Computed values

compound; space group; functional; result; experiment
LiTiVO₄; No. 76; r²SCAN+U; "density 3.85 g/cm³; energy above competing phases -7 meV/atom"; -
TiBrF3; P4/mmm; r²SCAN+rVV10; "density 3.36 g/cm³; energy above competing phases 54 meV/atom; cohesive energy 4.83 eV/atom"; -
U₂Ru₃Si; No. 166; PBE; "density 13.44 g/cm³; energy above competing phases -87 meV/atom; cohesive energy 6.75 eV/atom; states at Fermi level 1.41 per eV per atom"; -
Sc₃MnCo₂C₃; No. 66; r2SCAN; "density 4.74 g/cm³; cohesive energy 5.66 eV/atom; states at Fermi level 0.39 per eV per atom"; -
manganese(III) fluoride; No. 15; r²SCAN+rVV10; "density 3.84 g/cm³; energy above competing phases -82 meV/atom; cohesive energy 4.40 eV/atom"; density 3.701 g/cm³ (monoclinic, VF3 type, powder, 291 K, X-ray diffraction), cohesive energy 4.12 eV per atom (heats of formation)
KNiRuO₄; No. 2; PBE+U; density 4.29 g/cm³; -
bismuth selenide; No. 70; r²SCAN+rVV10; "density 7.08 g/cm³; energy above competing phases 26 meV/atom; cohesive energy 3.05 eV/atom"; Bi2Se3 (R-3m): density 7.27 g/cm³ (solid at its melting point), cohesive energy 2.62 eV per atom (heats of formation)
Ti₂VMoC₄; No. 139; r2SCAN; "density 6.14 g/cm³; cohesive energy 6.89 eV/atom; states at Fermi level 0.43 per eV per atom"; -